bare Mo(110) vs. a-SiO<sub>2</sub> (4.1 OH/nm²), initial uptake of MoCl5 after the inhibitor CF3COOH (100 Pa; a layer with a one-molecule gap in each cell wherever it stays), under 10 Pa of precursor by transition-state theory on rev-vdW-DF2//r2SCAN+rVV10 (no better than guessing on published processes) (remark: this method missed its lab check on sticking probabilities; first steps on ideal surfaces, not a film's selectivity; one patch of a glass that a learned potential made; the limits are for a further step that takes 1 s or no time; the slab has a lower form; this approach missed its lab check on selectivity; uptake on Mo(110) is rough) -> lower estimate of log10 of the relative uptake rate, Mo(110) vs. SiO<sub>2</sub>, at T = 250 °C -1.9, lower estimate of log10 of the relative uptake rate, Mo(110) vs. SiO<sub>2</sub>, at T = 400 °C -4.5, upper limit of the common logarithm of the uptake rate on Mo(110) divided by that on SiO<sub>2</sub>, 250 °C 2.0, upper limit of the common logarithm of the uptake rate on Mo(110) divided by that on SiO<sub>2</sub>, 400 °C 2.5